{"compound": "clean W(110) vs. a-Si3N4 bearing 4.3 NH2/nm² and 4.3 NH/nm²", "system": "initial uptake of tricarbonyl(cycloheptatriene)molybdenum after the inhibitor trimethoxy(propyl)silane (100 Pa; a full layer wherever it stays), precursor at 10 Pa", "method": "transition-state theory on optB88-vdW//r2SCAN+rVV10 (no better than guessing on published processes)", "remark": "r2SCAN+rVV10 missed its lab check on sticking probabilities; first steps on ideal surfaces, not a film's selectivity; one patch of a glass that a learned potential made; the slab has a lower form; this approach missed its lab check on selectivity", "log10 of the ratio of the uptake rate on W(110) to that on Si3N4 at 150 °C": 1.1}